First-principles data

compound; system; method; remark; log10 of the thermal desorption rate constant k_des in s⁻¹ at 200 °C; log10 of the thermal desorption rate constant k_des in s⁻¹ at 300 °C; log10 of the thermal desorption rate constant k_des in s⁻¹ at 400 °C
Al(CH3CH(CH2)CH3)Cl2 adsorbed at the Al termination of D0₂₃ ZrAl3(110); -; detailed balance with unit sticking on rev-vdW-DF2; this method missed its lab check on binding energies; -3.7; 0.1; 2.7
O3/Rh(100) adsorption system; -; detailed balance with unit sticking on rev-vdW-DF2; "this method missed its lab check on binding energies; a stray imaginary mode, so a lower structure may lie near; some starts fell apart, so it may be short-lived"; -16.4; -10.8; -6.9
SiI3N(CH3)2* on Si-terminated HfSi(210) (cell axes b < c < a); -; detailed balance with unit sticking on RPBE//rev-vdW-DF2; "the same calculation in rev-vdW-DF2 missed its lab check on binding energies; an adsorbate has partly split; some starts fell apart, so it may be short-lived"; 9.9; 11.2; 12.1
tmeda adsorbed on Co/Si-terminated CoSi2(110); tmeda: tetramethylethylenediamine; detailed balance with unit sticking on optB88-vdW//rev-vdW-DF2; the same calculation in rev-vdW-DF2 missed its lab check on binding energies; 3.5; 6.2; 8.1
Al(CH3)ClI on η2-CuAl(001) with mixed Al/Cu termination (cell axes ordered b < c < a); -; detailed balance with unit sticking on RPBE//rev-vdW-DF2; the same calculation in rev-vdW-DF2 missed its lab check on binding energies; 5.0; 7.2; 8.7
Ru(tmm)(CO)3 adsorbed on Al/Ru-terminated RuAl(110); tmm: trimethylenemethane; detailed balance with unit sticking on r2SCAN+rVV10//rev-vdW-DF2; "the same calculation in rev-vdW-DF2 missed its lab check on binding energies; a pose with a barely broken bond is lower; some starts fell apart, so it may be short-lived; the slab's lower magnetic state isn't used"; -18.2; -11.7; -7.2
AlCl2I adspecies on the Al termination of Ni2Al3(10-11); -; detailed balance with unit sticking on r2SCAN+rVV10//rev-vdW-DF2; the same calculation in rev-vdW-DF2 missed its lab check on binding energies; -12.1; -7.1; -3.6
Al(EtCp) adsorbed on Al-terminated NiAl(100); -; detailed balance with unit sticking on rev-vdW-DF2; "this method missed its lab check on binding energies; an adsorbate's ring lies on the surface, and has nearly left its metal"; -8.7; -3.8; -0.3
Al(N(CH3)2)I2 adsorbed on Al/Cu-terminated θ-CuAl2(101); -; detailed balance with unit sticking on optB88-vdW//rev-vdW-DF2; the same calculation in rev-vdW-DF2 missed its lab check on binding energies; -6.1; -1.8; 1.1